DFT results

transition-state theory on rev-vdW-DF2//r2SCAN+rVV10 predicts that the reaction CoCp2 → Co(C5H5)* + C5H5* (CoCp2 = bis(cyclopentadienyl)cobalt) at a full inhibitor layer of acetylacetone (enol) (bound by Hacac → C5H7O2* + ½ H2; 2.7 per nm²), less one molecule per cell, on bare Cu(111) (1.48 nm² cell, gas at 10 Pa) (remark: not checked against measurements; an unconfirmed saddle; the inhibitors move aside, over an unknown barrier; with estimated vibrations) has a base-10 logarithm of the per-site net rate in s⁻¹ at 150 °C, assuming no competing reactions of -10.3, a base-10 logarithm of the per-site net rate in s⁻¹ at 250 °C, assuming no competing reactions of -8.4 and a base-10 logarithm of the per-site net rate in s⁻¹ at 350 °C, assuming no competing reactions of -8.8.
transition-state theory on rev-vdW-DF2//r2SCAN+rVV10 predicts that the reaction C5H7O2* + H2 → Hacac + H* at a full inhibitor layer of acetylacetone (enol) (bound by Hacac → C5H7O2* + ½ H2; 3.3 per nm²) on clean Mo(110) surface (surface cell area 1.54 nm², p = 10 Pa) (remark: r2SCAN+rVV10 missed its lab check on layers' densities and losses; the loss may only thin the layer) has a base-10 logarithm of the per-site net rate in s⁻¹ at 150 °C, assuming no competing reactions of -6.5, a base-10 logarithm of the per-site net rate in s⁻¹ at 250 °C, assuming no competing reactions of -4.8, a base-10 logarithm of the per-site net rate in s⁻¹ at 350 °C, assuming no competing reactions of -3.6 and a base-10 logarithm of the per-site net rate in s⁻¹ at 450 °C, assuming no competing reactions of -2.8.